Crystal  Space group  Theory  Remark  Formation energy [eV/atom]
TlPSSe$_2$  #71  r²SCAN  -  -0.32
TaZnAl$_2$  #139  AM05+SOC  doubtful: it includes the strain energy of another functional's geometry  -0.19
Na3CrMo2O6  C2/m  r²SCAN  not the ground state  -1.90
RbNaS  F-43m  DFT-LDA  -  -1.18
KAgO2  C2/c  TM  -  -0.71
TeOBr$_2$  #29  DFT-LDA  doubtful: it includes the strain energy of another functional's geometry  -0.84
RuPtAl$_2$  #123  r²SCAN+SOC  -  -1.00
CaLi$_2$Zn$_2$  #139  AM05  -  -0.03
YGa2Si2  P-3m1  HSE  -  -0.34
SrAgIBr$_5$  #1  PET-OMAD-S (machine-learned potential)  -  -0.96
Mo3Rh  Pm-3n  HSE  -  0.06
Sn$_2$TeSe$_6$  #12  r²SCAN  doubtful: it includes the strain energy of another functional's geometry  -0.27
Cd$_3$MgSeTe$_3$  #25  GGA-PBEsol  -  -0.53
Sr4Ir4AlGaSi2  I4mm, No. 107  PET-MAD-S 1.6 (machine-learned potential)  -  -0.72
Mg$_2$Ge$_2$AsP$_3$  #5  MACE-MPA-0 (machine-learned potential)  -  -0.31
MgZnPb2As4  I-4  r²SCAN  -  -0.20
Ta2SiGe3  P3m1  optB88-vdW  -  0.71
Li$_2$BiSbTe$_4$  #10  r²SCAN  -  -0.55
AuGeAs  P3m1  GGA-PBEsol  -  0.06
Nb$_6$PtAl  #200  DFT-LDA  -  -0.32
Mo$_3$Ge$_4$Si$_2$  #21  r²SCAN  -  -0.16
HfIr$_5$Al$_4$  #123  SevenNet-0 (machine-learned potential)  -  -0.96
La$_2$RhGe  #38  HSE  -  -0.91
CsLiMgTe$_2$  #12  GGA-PBEsol  -  -1.04
MgHg$_4$SeTe$_4$  #44  PET-OMat-S (machine-learned potential)  -  -0.30
SrPdO$_3$  #186  GGA-PBEsol  -  -1.51
AuInSn  #131  SCAN+rVV10  -  -0.28
B$_3$PAsSb  #44  PET-OMat-S (machine-learned potential)  -  0.08
Sn$_4$AsI$_5$  #12  PET-OMat-S (machine-learned potential)  -  -0.47
Sr$_6$Cu$_2$AuBi$_3$  #71  DFT-LDA  doubtful: it includes the strain energy of another functional's geometry  -0.58
RbAuF6  R-3  BEEF-vdW  -  -1.62
Sc3Ga2N5  C2/m  GGA-PBEsol  -  -1.26